Calculated properties

With PBEsol, we obtain for a (101̄1)-cut slab of Ti₄Mo₃ (around 11 Å thick, {433} surface in the parent cubic setting, substitutional Hf on the outermost Ti sites) a mean distance to the nearest neighbour of 2.632 Å, a height between the outermost atoms of 10.81 Å and a distance from a replaced site to the nearest atom of the rest of the film of 2.723 Å.

With PBEsol, we obtain for the (100) facet of In₃GaAs₂Sb₂ (C2/m) (13.4 Å thick film) a mean distance to the nearest neighbour of 2.700 Å, a distance between the film's outermost nuclei of 12.45 Å and a shortest distance between two atoms of 2.571 Å.

With PBEsol, we obtain for the (100) facet of Ca₂LaIr (Pnma) (11.3 Å thick film) a mean distance to the nearest neighbour of 2.764 Å, a distance between the film's outermost nuclei of 10.17 Å and a shortest distance between two atoms of 2.526 Å.

With r²SCAN, we obtain for the (110) surface of ZrIr2Zn (Fm-3m) (6.6 Å film) a mean distance to the nearest neighbour of 2.650 Å, a distance between the film's outermost nuclei of 4.910 Å and a shortest distance between two atoms of 2.579 Å.

With r²SCAN, we obtain for the (001) surface of Sc3Se2S2 (C2/m) (12.8 Å film) a mean distance to the nearest neighbour of 2.593 Å, a distance between the film's outermost nuclei of 11.36 Å and a shortest distance between two atoms of 2.498 Å.

Calculations on the (110) facet of TaCo (Cmcm) (8.5 Å thick film) with r²SCAN yield a mean distance to the nearest neighbour of 2.483 Å, a distance between the film's outermost nuclei of 6.972 Å and a shortest distance between two atoms of 2.381 Å.

Calculations on the (112̄0) facet of ZrAuIn (P6₃mc) (9.1 Å thick film) with r²SCAN yield a mean distance to the nearest neighbour of 2.754 Å, a distance between the film's outermost nuclei of 7.518 Å and a shortest distance between two atoms of 2.680 Å.

With HSE06+D3, we obtain for a nanosheet of SnZnS₂ (Cm) (1-layer-thick film) a mean distance to the nearest neighbour of 2.408 Å, a height between the outermost atoms of 3.026 Å, a lattice constant a of 3.779 Å and a lattice constant b of 10.31 Å.

Calculations on the (110) facet of ordered GaP₀.₅Sb₀.₅ (I4̄2d) (8.2 Å thick film) with HSE06 yield a mean distance to the nearest neighbour of 2.419 Å, a distance between the film's outermost nuclei of 6.782 Å and a shortest distance between two atoms of 2.316 Å.

Calculations on the (112̄0) facet of Co₂NiCu (P3m1) (3.7 Å thick film) with PBEsol yield a mean distance to the nearest neighbour of 2.337 Å, a distance between the film's outermost nuclei of 2.432 Å and a shortest distance between two atoms of 2.247 Å.

Calculations on the (010) facet of Pt₂AuZn₆ (C2/m) (5.7 Å thick film) with r²SCAN yield a mean distance to the nearest neighbour of 2.611 Å, a distance between the film's outermost nuclei of 3.977 Å and a shortest distance between two atoms of 2.572 Å.

Calculations on a (100)-cut slab of ZrPd₂Zn₂ (~11 Å thick, indexed on the ordered crystal's axes, outermost Pd replaced by Pt) with PBEsol yield a mean distance to the nearest neighbour of 2.606 Å, a height between the outermost atoms of 9.505 Å and a distance from a replaced site to the nearest atom of the rest of the film of 2.576 Å.

With HSE06, we obtain for the (010) surface of SrCrMn2F8 (Cmmm) (11.1 Å film) (remark: not the ground state) a mean distance to the nearest neighbour of 2.088 Å, a distance between the film's outermost nuclei of 10.12 Å and a shortest distance between two atoms of 1.982 Å.

With r²SCAN, we obtain for the (112̄0) facet of Zr₃NbAl₂C₂ (P3m1) (6.5 Å thick film) a mean distance to the nearest neighbour of 2.278 Å, a distance between the film's outermost nuclei of 4.986 Å and a shortest distance between two atoms of 2.040 Å.

Calculations on the (112̄0) facet of MnCu₃Al₆ (P3m1) (6.1 Å thick film) with r²SCAN yield a mean distance to the nearest neighbour of 2.473 Å, a distance between the film's outermost nuclei of 4.534 Å and a shortest distance between two atoms of 2.432 Å.

Calculations on the (101̄0) facet of Y₃AuAl₃Si₂ (P6̄2m) (17.9 Å thick film) with r²SCAN yield a mean distance to the nearest neighbour of 2.741 Å, a distance between the film's outermost nuclei of 16.91 Å and a shortest distance between two atoms of 2.594 Å.

Calculations on a (110)-cut slab of Rb₃Bi (≈10 Å thick, Rb → Na substitution at the outermost Rb sites) with PBEsol yield a mean distance to the nearest neighbour of 3.577 Å, a height between the outermost atoms of 6.341 Å and a distance from a replaced site to the nearest atom of the rest of the film of 3.542 Å.

Calculations on the (100) facet of Ba₂Sr₃Pd (Immm) (8.8 Å thick film) with r²SCAN yield a mean distance to the nearest neighbour of 3.438 Å, a distance between the film's outermost nuclei of 6.871 Å and a shortest distance between two atoms of 2.953 Å.

Calculations on the (110) facet of Au₂Ag₈In (C2/m) (7.9 Å thick film) with r²SCAN yield a mean distance to the nearest neighbour of 2.814 Å, a distance between the film's outermost nuclei of 7.232 Å and a shortest distance between two atoms of 2.756 Å.

Calculations on the (010) facet of BaIn₄Sb₂ (C2/m) (7.6 Å thick film) with PBEsol yield a mean distance to the nearest neighbour of 2.993 Å, a distance between the film's outermost nuclei of 5.544 Å and a shortest distance between two atoms of 2.841 Å.

With HSE06+D3, we obtain for a sheet of HfTe5 (Cm) (2 layers) a mean distance to the nearest neighbour of 2.886 Å, a height between the outermost atoms of 11.15 Å and a mean spacing of the layers of 7.141 Å.

Calculations on the (100) facet of La₂Mn₂O₃Se₂ (I4/mmm) (6.0 Å thick film) with PBEsol (remark: not the ground state) yield a mean distance to the nearest neighbour of 2.263 Å, a distance between the film's outermost nuclei of 4.128 Å and a shortest distance between two atoms of 2.003 Å.

With r²SCAN, we obtain for the (100) facet of Cs₂RbNbOF₅ (I4mm) (13.3 Å thick film) a mean distance to the nearest neighbour of 2.271 Å, a distance between the film's outermost nuclei of 12.25 Å and a shortest distance between two atoms of 1.781 Å.

With r²SCAN, we obtain for the (100) surface of Fe7Ga3 (C2/m) (12.7 Å film) a mean distance to the nearest neighbour of 2.529 Å, a distance between the film's outermost nuclei of 11.57 Å and a shortest distance between two atoms of 2.486 Å.